With r2SCAN meta-GGA, we obtain for hexagonal SrPt3In2 (space group P6/mmm) a V/N of 20.9 Å^3/atom.